DFT results

According to vdW-DF-cx, SrRhF6 (space group R-3, rhombohedral) has a density of states within about 0.2 eV of the Fermi level of 0.946 states/eV per atom, a spin polarisation near the Fermi level of -97.17 % and a largest spin moment on one atom of 0.642 μB.

At the DFT-HSE06 level, Ta2WAl3 (space group R-3m, rhombohedral) (at the lattice parameters of Hf2WAl3) shows a density of states within about 0.2 eV of the Fermi level of 0.514 states/eV per atom.

According to MS1, AlPtCu4 (space group F-43m, cubic) (at the lattice parameters of MgPtCu4) has a density of states within about 0.2 eV of the Fermi level of 0.377 states/eV per atom.

According to vdW-DF2, SrCoAl6 (space group P4/mmm, tetragonal) has a density of states within about 0.2 eV of the Fermi level of 0.442 states/eV per atom.

At the DFT-PBEsol level, LaInAlGe2 (space group P3m1, trigonal) (at the lattice parameters of SrInAlGe2) shows a density of states within about 0.2 eV of the Fermi level of 0.464 states/eV per atom, a Drude plasma energy (mean over directions) of 4.030 eV, a Drude plasma energy (along c) of 2.903 eV, a resistivity times mean free path, ρλ (mean over directions) of 18.18 10⁻¹⁶ Ω m², a resistivity times mean free path, ρλ (in the basal plane) of 14.94 10⁻¹⁶ Ω m² and a resistivity times mean free path, ρλ (along c) of 32.19 10⁻¹⁶ Ω m².

According to rMS-RPBEl, CaLaIr (space group I4mm, tetragonal) (remark: doubtful) has a density of states within about 0.2 eV of the Fermi level of 0.656 states/eV per atom and a mean Fermi velocity of 2.384 10⁵ m/s.

At the DFT-PBEsol level, GeSi8C (space group R3m, rhombohedral) (under an applied pressure of 8 GPa) shows a density of states within about 0.2 eV of the Fermi level of 0.098 states/eV per atom.

At the DFT-PBEsol level, NbVMo2 (space group P4/mmm, tetragonal) shows a density of states within about 0.2 eV of the Fermi level of 0.656 states/eV per atom, a mean Fermi velocity of 6.657 10⁵ m/s, a shear modulus (Hill average) of 81.72 GPa, a Young's modulus (Hill average) of 219.8 GPa, an elastic constant C11 of 343.6 GPa and an elastic constant C12 of 212.3 GPa.